Simulation summary

| Compound | Symmetry | Case | Method | Remark | Defect formation energy [eV] |
|---|---|---|---|---|---|
| Ti6VMoC4 (titanium vanadium molybdenum carbide) | No. 160 | neutral Vac_C (next to 6 Ti), 24-atom supercell, elemental reference states | r²SCAN+SOC | doubtful: it includes the strain energy of another functional's geometry | 2.9 |
| Ga2BP3 | No. 156 | neutral V_B (site 2 of 2), 48-atom supercell, elemental reference states | LDA | doubtful: it includes the strain energy of another functional's geometry | 1.5 |
| intermetallic LaAg3In2 | No. 194 | neutral In_Ag (11-fold site), 36-atom supercell, elemental reference states | r²SCAN | - | 0.1 |
| Ta2W5MoN8 (tantalum tungsten molybdenum nitride) | No. 1 | neutral V_W (site 2 of 5), 32-atom supercell, elemental reference states | LDA | doubtful: it includes the strain energy of another functional's geometry | -0.9 |
| intermetallic MgScGa | No. 194 | neutral V_Ga, 36-atom supercell, elemental reference states | BEEF-vdW | doubtful: it includes the strain energy of another functional's geometry | 2.2 |
| intermetallic Mg6RhAg2 | No. 164 | neutral O_i, 36-atom supercell, elemental reference states | HSE06 | doubtful: it includes the strain energy of another functional's geometry | -3.9 |
| In2Ga2AsSb3 | No. 38 | neutral V_As, 32-atom supercell, elemental reference states | PBEsol | - | 2.2 |
| RuRhPt6 | P4/mmm | neutral Pt-on-Ru antisite, 32-atom cell, from the pure elements | PBEsol | - | -0.2 |
| intermetallic Au3AgZn4 | No. 166 | neutral V_Au (14-fold site), 32-atom supercell, elemental reference states | PET-OMAD-S (machine-learned potential) | - | 0.9 |
| Sc3PdAg3O8 (scandium palladium silver oxide) | No. 12 | neutral Sc_Ag (site 2 of 2), 30-atom supercell, elemental reference states | PBEsol | - | -5.4 |
| Ga2STe2 | No. 44 | neutral Ga_Te, 35-atom supercell, elemental reference states | PET-OMat-S (machine-learned potential) | - | 1.5 |
| Fe2ZrO5 (iron zirconium oxide) | No. 63 | neutral V_O (next to 2 Fe and 1 Zr), 48-atom supercell, elemental reference states | r²SCAN | - | 4.4 |